Simulation summary

FeGe3 [P-1], As at infinite dilution by r2SCAN -> solution energy of As relative to its pure element -0.08 eV, solution energy of As referenced to its chemical potential at saturation 0.08 eV, misfit volume of As 2.1 Å3, solution enthalpy difference (at saturation minus from the element) 0.15 eV